Calculated properties

When a (001)-oriented triclinic Mg5Rh4Ga2 surface in P-1 (film 14.9 angstroms in thickness) is calculated with r2SCAN+D3(BJ)-ATM+SOC, the density of electronic states g(E) within roughly 0.2 eV on either side of the Fermi level is 0.343 states/eV per atom.
When a (10-10)-oriented trigonal AuCuSn2 surface in P-3m1 (film 11.0 angstroms in thickness) is calculated with HSEsol, the density of electronic states g(E) within roughly 0.2 eV on either side of the Fermi level is 0.375 states/eV per atom.
When a (100)-oriented tetragonal Ti2Nb5Mo surface in I4/mmm (film 6.8 angstroms in thickness) is calculated with r2SCAN+D3(BJ)-ATM, the density of electronic states g(E) within roughly 0.2 eV on either side of the Fermi level is 1.223 states/eV per atom.
When rhombohedral Pd2Ni2Zn3 in R-3m is calculated with HSEsol, the density of electronic states g(E) within roughly 0.2 eV on either side of the Fermi level is 0.323 states/eV per atom.
We ran r2SCAN meta-GGA on the (100) surface of LaYBC2 in I4mm (5.6 Å film) and found that its density of electronic states g(E) within roughly 0.2 eV on either side of the Fermi level is 0.606 states/eV per atom.
We ran r2SCAN meta-GGA on a (110)-oriented tetragonal RuRhCo surface in I4mm (film 9.3 angstroms in thickness) and found that its density of electronic states g(E) within roughly 0.2 eV on either side of the Fermi level is 1.155 states/eV per atom, its near-E_F spin polarization is -4.15 % and its largest on-site spin moment is 1.944 μ_B.
When a (101)-oriented tetragonal MoGeSi surface in P4/nmm (film 12.4 angstroms in thickness) is calculated with GGA-PBEsol, the density of electronic states g(E) within roughly 0.2 eV on either side of the Fermi level is 0.390 states/eV per atom.
We ran GGA-PBEsol on a (100)-oriented film of V3C (t ≈ 8 Å, outermost V atoms replaced with W) and found that its density of electronic states g(E) within roughly 0.2 eV on either side of the Fermi level is 0.670 states/eV per atom.
When a (010)-oriented monoclinic InAuAs2 surface in C2/m (film 7.4 angstroms in thickness) is calculated with r2SCAN+SOC, the density of electronic states g(E) within roughly 0.2 eV on either side of the Fermi level is 0.398 states/eV per atom.
We ran GGA-PBEsol on a (10-10)-oriented hexagonal ScCuGe surface in P-62m (film 16.7 angstroms in thickness) and found that its density of electronic states g(E) within roughly 0.2 eV on either side of the Fermi level is 0.295 states/eV per atom.
We ran HSE06 hybrid DFT on a (100)-oriented orthorhombic Sc3Pt2Al surface in Immm (film 3.5 angstroms in thickness) and found that its density of electronic states g(E) within roughly 0.2 eV on either side of the Fermi level is 0.476 states/eV per atom.
When a (100)-oriented tetragonal Ag2ZnIn surface in I4/mmm (film 8.3 angstroms in thickness) is calculated with r2SCAN meta-GGA, the density of electronic states g(E) within roughly 0.2 eV on either side of the Fermi level is 0.351 states/eV per atom.
We ran GGA-PBEsol on a (100)-oriented tetragonal YCo2P2 surface in P4/nmm (film 3.9 angstroms in thickness) and found that its density of electronic states g(E) within roughly 0.2 eV on either side of the Fermi level is 0.663 states/eV per atom and its largest on-site spin moment is 0.630 μ_B.
When tetragonal HfTa2N in P4/nmm is calculated with GGA-PBEsol, the density of electronic states g(E) within roughly 0.2 eV on either side of the Fermi level is 0.641 states/eV per atom, the shear modulus (VRH average) is 81.70 GPa, the Hill-averaged Young's modulus is 218.9 GPa, the elastic stiffness constant C11 is 294.9 GPa, the elastic stiffness constant C12 is 197.8 GPa and the elastic stiffness constant C13 is 177.0 GPa.
We ran r2SCAN+D3(BJ) on a (100)-oriented orthorhombic V5Si surface in Cmmm (film 4.1 angstroms in thickness) and found that its density of electronic states g(E) within roughly 0.2 eV on either side of the Fermi level is 1.166 states/eV per atom.
When a (101)-oriented tetragonal Mg4AlSn surface in P4/mmm (film 15.4 angstroms in thickness) is calculated with HSE06 hybrid DFT (remark: doubtful), the density of electronic states g(E) within roughly 0.2 eV on either side of the Fermi level is 0.258 states/eV per atom.